compound & theory & remark & result \\
\hline
film of orthorhombic BaTiO3(100) on monoclinic Ag2SiS3(001) & r2SCAN+rVV10 & - & work of separation 0.60 J/m²; shortest distance across 2.12 Å; interface dipole -1.68 eV \\
Rh(001)/WO3(010) & r2SCAN+rVV10 & this method failed a lab check: a work of adhesion's change between two substrates & work of separation 0.97 J/m²; work of adhesion (at most twice the metal's surface energy) 0.97 J/m²; contact angle 133 degrees \\
film of hexagonal AgCoO2(0001) on hexagonal Si3N4(10-10) & r2SCAN+rVV10 & - & work of separation 1.53 J/m²; shortest distance across 2.11 Å; interface dipole -1.03 eV \\
film of cubic HfPdSn(110) on tetragonal ZrO2(100) & r2SCAN+rVV10 & - & work of separation 1.95 J/m²; shortest distance across 1.95 Å; interface dipole 1.62 eV \\
R3m MoS2(0001) on P-4m2 InGaAs2(112) [zincblende (110)] & r2SCAN+rVV10 & - & work of separation 0.25 J/m²; shortest distance across 3.30 Å; interface dipole 0.14 eV \\
film of cubic LaN(100) on tetragonal Cu2CdSiTe4(001) & r2SCAN+rVV10 & - & work of separation 1.05 J/m²; shortest distance across 1.83 Å; interface dipole -1.79 eV \\
film of rhombohedral Sr2NI(10-14) on tetragonal Ba4As2O(101) & r2SCAN+rVV10 & - & work of separation 0.71 J/m²; shortest distance across 2.91 Å; interface dipole 0.45 eV \\
Pd(001)/CaWO4(001) & r2SCAN+rVV10 & this method failed a lab check: a work of adhesion's change between two substrates & work of separation 0.79 J/m²; work of adhesion (at most twice the metal's surface energy) 0.79 J/m²; contact angle 128 degrees \\
film of cubic InAs(110) on orthorhombic LaOS(201) & r2SCAN+rVV10 & - & work of separation 0.72 J/m²; shortest distance across 2.13 Å; interface dipole 0.98 eV \\
film of orthorhombic CaAg(001) on orthorhombic Bi2SiO5(100) & r2SCAN+rVV10 & this method failed a lab check: work of separation & work of separation 2.23 J/m² \\
film of hcp Os(0001) on hexagonal AgCoO2(0001) & r2SCAN+rVV10 & this method failed a lab check: work of separation & work of separation 2.85 J/m² \\
Pd(111)/MgF2(110) & r2SCAN+rVV10 & this method failed a lab check: a work of adhesion's change between two substrates & work of separation 0.60 J/m²; work of adhesion (at most twice the metal's surface energy) 0.60 J/m²; contact angle 133 degrees \\